trigonal SrCaAu2Ga2 [P-3m1], uniaxial strain ε = +0.75% along [1-100]; r²SCAN; mean transverse strain -0.241 %
Zr2Pt2GaSb [I-42d], +1.6% uniaxial strain along [110]; r²SCAN; mean transverse strain -0.463 %
rhombohedral Ga5Al2SbAs6 [R3m], uniaxial strain ε = +1% along [11-20]; PBEsol; mean transverse strain -0.251 %
A-type lanthanum(III) oxide, uniaxial strain ε = -1.5% along [11-20]; r²SCAN; mean transverse strain 0.681 %
GaN (gallium mononitride), uniaxial strain ε = -1.2% along [11-20]; r²SCAN; mean transverse strain 0.297 %
tetragonal tungstic oxide [P4/ncc], uniaxial strain ε = +1.5% along [110]; r²SCAN; mean transverse strain 0.204 %
trigonal Al5BN6 [P31m], uniaxial strain ε = +1% along [0001]; r²SCAN; mean transverse strain -0.189 %
rhombohedral Na2PbHgCl6 [R3], uniaxial strain ε = +1.5% along [1-100]; r²SCAN; mean transverse strain -0.576 %
Bi2O2Te [I4/mmm], +1% uniaxial strain along [001]; r²SCAN; mean transverse strain -0.214 %
tetragonal La2Rh4NiPdB2 [I4/mmm], uniaxial strain ε = -3% along [001]; r²SCAN; mean transverse strain 0.840 %
tetragonal SrPtGe3 [I4mm], uniaxial strain ε = +2.4% along [001]; r²SCAN; mean transverse strain -0.852 %
Zr2CO [R-3m], -1% uniaxial strain along [0001]; r²SCAN; mean transverse strain 0.262 %
trigonal Pt3SSe2Te3 [P3m1], uniaxial strain ε = +3% along [1-100]; r2SCAN+D3(BJ); mean transverse strain -1.537 %
S [P3221], -0.75% uniaxial strain along [0001]; HSE06+D3; mean transverse strain 0.126 %
rhombohedral In7PAs6 [R3m], uniaxial strain ε = +2% along [11-20]; r²SCAN; mean transverse strain -0.551 %
tetragonal TiSiC2 [P-4m2], uniaxial strain ε = -1% along [001]; r²SCAN; mean transverse strain 0.327 %
rhombohedral Ca2BiBr [R-3m], uniaxial strain ε = +2% along [0001]; HSE06; mean transverse strain -0.401 %
tetragonal CuPN2 [I-42d], uniaxial strain ε = +2.4% along [001]; r²SCAN; mean transverse strain -0.896 %
trigonal ordered Mg0.5Hg0.5S [P3m1], uniaxial strain ε = +0.75% along [1-100]; HSE06; mean transverse strain -0.267 %
trigonal PtSnTe3S [P3m1], uniaxial strain ε = +1% along [11-20]; r2SCAN+D3(BJ); mean transverse strain -0.508 %
4H-zinc(II) sulfide, uniaxial strain ε = -1% along [0001]; HSE06; mean transverse strain 0.296 %
trigonal YHf2N3 [P-3m1], uniaxial strain ε = -2% along [0001]; r²SCAN; mean transverse strain 0.496 %
rhombohedral Ta2W4Mo [R-3m], uniaxial strain ε = +1.6% along [0001]; r²SCAN; mean transverse strain -0.519 %
hexagonal Ca2Cu2PAs [P-6m2], uniaxial strain ε = -1.6% along [1-100]; r²SCAN; mean transverse strain 0.412 %